GW (G₀W₀@PBEsol) predicts that ordered GeS0.5Te0.25Se0.25 [Pm] has a computed energy gap of 1.1 eV.